Simulation summary

LAK with a full core hole on r²SCAN geometries run on amorphous InGaZnO4, O atom (neighbours Ga at 1.81 Å (which has 4 O), In at 2.06 Å (6 O), In at 2.10 Å (5 O)), defect-free, quenched sample 8, 1 eV broadening, energy scale calibrated to ZnO's measured peak (remark: not checked against measurements; a learned potential made the glass) finished: peak cross-section of the O K-edge absorption (1st of 3 peaks) = 0.75 Mb, peak cross-section of the O K-edge absorption (2nd of 3 peaks) = 0.84 Mb, peak cross-section of the O K-edge absorption (3rd of 3 peaks) = 0.75 Mb